Task: estimate the DFT-r2SCAN result for Si: silicon with 1 As added and 2 Si removed, structure 53f05a.
Answer: E − E<sub>start</sub> -1.05 eV